Computed values

Li2PaScSe4 in #10 was studied in DFT (r2SCAN), where its Sc 3d orbital occupancy per atom equals 1.7, its Pa 6d orbital occupancy per atom equals 2.6, its Pa 5f orbital occupancy per atom equals 1.8, its normalized first moment of the occupied Pa 5f projected density of states about E_F equals -1.29 eV, its Se 4p orbital occupancy per atom equals 4.7 and its normalized first moment of the occupied Se 4p projected density of states about E_F equals -3.89 eV.
Within DFT (r2SCAN), Pt3Sr7 in #62 is found to have an enthalpy of formation of -0.66 eV per atom.